otherwise H-covered Si(001)-2×1, reaction Si3H8(g) → Si3H7* + H* (dissociative adsorption) at the two atoms of one dimer (bare Si and bare Si), 2.36 nm² cell; transition-state theory on r²SCAN+rVV10 (remark: this method missed its lab check on barriers); log10 of the first-order rate constant in s⁻¹ for barrier crossing from the adsorbed state at 800 °C: 11.8; log10 of the first-order rate constant in s⁻¹ for barrier crossing from the adsorbed state at 1000 °C: 11.8
amorphous SiO2 with an areal OH density of 4.1 groups/nm², reaction O-H* + O-ZrCl3* → (O)2ZrCl2* + HCl (later ligand exchange; following O-H* + ZrCl4 → O-ZrCl3* + HCl; the grafted Zr is bonded to one O and one OH of the surface), 1.45 nm² slab cell; transition-state theory on RPBE//r²SCAN+rVV10 (remark: r2SCAN+rVV10 missed its lab check on barriers; a higher saddle may lie on the way; one patch of a glass that a learned potential made; the products lie above the transition state; the saddle may be that of another motion); log10 of the rate constant in s⁻¹ at 100 °C: 9.8; log10 of the rate constant in s⁻¹ at 200 °C: 10.4; log10 of the rate constant in s⁻¹ at 300 °C: 10.8; log10 of the rate constant in s⁻¹ at 400 °C: 11.1